When Sn8KRbP6O24 (R3, rhombohedral) is calculated with MACE-MPA-0 (machine-learned potential), the isotropic aggregate VS is 1.926 km s⁻¹ and the elastic Debye temperature θD is 237.2 K.